Calculated properties

Rb2Pt3S4 in Fmmm, orthorhombic, Pt_i / hybrid DFT (HSE06) / (1+/0) donor level above the valence band: 0.55 eV / (1+/0) donor level below the conduction band: 1.82 eV